Simulation summary

| Crystal | Symmetry | Case | Method | Remark | Mean electron effective mass [m_e] |
|---|---|---|---|---|---|
| CaSr2Se3 | Cmcm, orthorhombic | - | DFT-PBEsol | doubtful | 0.50 |
| Sc2SbAsO6 | Pm, monoclinic | - | DFT-PBEsol | - | 0.80 |
| BaSrGe2N4 | I-4 | - | DFT-HSE06 | - | 0.30 |
| germanium selenide (GeSe) | R-3m, rhombohedral | two-dimensional structure, 1-layer slab | r²SCAN+rVV10 | - | 0.31 |
| Tl2GeF6 | Fm-3m | - | r²SCAN-L | - | 0.59 |
| SnPbSSe | P2_1/m, monoclinic | - | DFT-r2SCAN | doubtful | 0.16 |
| PtSiS | Pca2_1, orthorhombic | - | DFT-HSE06 | - | 0.28 |
| Ga5N3As2 | C2, monoclinic | - | DFT-PBEsol | - | 0.06 |
| Pb6SeS2Br6 | C2/m, monoclinic | - | rev-vdW-DF2 | - | 0.28 |
| Al2SiTe | I-42d, tetragonal | - | TASK | doubtful | 0.33 |
| Mg4SiGeO8 | P3m1 | - | DFT (LDA) | - | 0.43 |
| Pb2ClF5 | I4mm | - | DFT-HSE06 | - | 0.52 |
| SnHf3O8 | P2, monoclinic | - | DFT-HSE06 | - | 0.98 |
| HfZn2SiO6 | R3, rhombohedral | - | DFT-PBEsol | - | 0.36 |
| W3SeS4Te | Cm | - | rev-vdW-DF2 | doubtful | 0.52 |
| Sn2CdPbSe2S2 | C2/m, monoclinic | - | DFT (LDA) | doubtful: the gap is so narrow that the bands may be inverted | 0.17 |
| Hf3S2Se2Te2 | C2 | - | GLLB-SC | - | 0.52 |
| AgCuCs4As2 | C2/m, monoclinic | - | MS-PBEl | doubtful | 0.38 |
| MgSrBaH6 | P3m1, trigonal | - | TASK | - | 0.48 |
| LuYSrF8 | C2, monoclinic | - | DFT-r2SCAN | - | 0.83 |
| ReSTe | P-1, triclinic | - | rVV10 | doubtful: two programs disagree under rVV10 | 0.69 |
| ordered AgAl0.5Ga0.5STe | C2, monoclinic | - | DFT-r2SCAN | - | 0.17 |
| NbYN2O | Pmc2_1, orthorhombic | - | WC | doubtful | 1.08 |
| ordered Ga0.2Al0.8As0.4Sb0.6 | Cm, monoclinic | - | r²SCAN+rVV10 | - | 0.36 |